DFT results

r²SCAN+rVV10 gives the (01-12) surface plane of TlLuSe2 (space group R-3m, #166) (Se termination above TlLu) an E_surf of 0.7 J m⁻².
HSE06 gives O-site F (F_O) in trigonal LiNbO3 (remark: further charges may be stable) a trap level E_t − E_v (0/+1) of 4.32 eV and a donor ionization energy (0/+1) of 0.80 eV.